Formula  Symmetry  Functional  ΔEf [eV atom⁻¹]
orthorhombic Tc3ReZr2  Cmcm  r2SCAN  -0.4